{"compound": "Mn2Co3Ni", "space_group": "Cmmm", "system": "(131) surface", "method": "r2SCAN", "surface energy [J/m²]": 2.22}
{"compound": "(100)-oriented BiCo3Sn2TaTiV surface", "space_group": "Cm", "system": "no spin", "method": "PBEsol", "remark": "may be polar", "surface energy [J/m²]": 1.86}
{"compound": "(210)-oriented ordered In0.5Al0.5N surface", "space_group": "Pna21", "method": "r2SCAN", "surface energy [J/m²]": 1.90}
{"compound": "HfTi2Si6", "space_group": "Cmcm", "system": "(133) surface", "method": "r2SCAN", "surface energy [J/m²]": 1.60}
{"compound": "RbSnP", "space_group": "P63mc", "system": "(10-10) surface", "method": "r2SCAN", "surface energy [J/m²]": 0.44}
{"compound": "(111)-oriented Os4SiSnTi2 surface", "space_group": "P4/mmm", "method": "r2SCAN", "surface energy [J/m²]": 2.59}
{"compound": "(100)-oriented AlCu surface", "space_group": "P213", "method": "r2SCAN", "surface energy [J/m²]": 1.07}
{"compound": "(105)-oriented Ba3Cu2O5Sc2Te2 surface", "space_group": "I4/mmm", "method": "r2SCAN", "surface energy [J/m²]": 0.71}
{"compound": "(310)-oriented GaRu3Sc4 surface", "space_group": "Im-3m", "method": "r2SCAN", "surface energy [J/m²]": 1.74}
{"compound": "(011)-oriented AgBi5Nb4O18 surface", "space_group": "Pmc21", "method": "r2SCAN", "remark": "perhaps lowered by a distortion", "surface energy [J/m²]": 0.86}
{"compound": "(001)-oriented ordered As2Se1.5S1.5 surface", "space_group": "Cm", "method": "r2SCAN+rVV10", "surface energy [J/m²]": 0.25}
{"compound": "(001)-oriented Dy2Ga9Ir3 surface", "space_group": "Cmcm", "method": "RPBE", "surface energy [J/m²]": 1.14}
{"compound": "(100)-oriented Ac2GaNi2 surface", "space_group": "Immm", "system": "no spin", "method": "r2SCAN", "surface energy [J/m²]": 0.74}
{"compound": "(010)-oriented La23O48Ru surface", "space_group": "Pm", "method": "r2SCAN", "remark": "may be polar", "surface energy [J/m²]": 0.71}
{"compound": "YScGa4", "space_group": "Imm2", "system": "(001) surface", "method": "r2SCAN", "surface energy [J/m²]": 1.17}
{"compound": "TaFeSn", "space_group": "F-43m", "system": "(210) surface", "method": "r2SCAN", "surface energy [J/m²]": 2.08}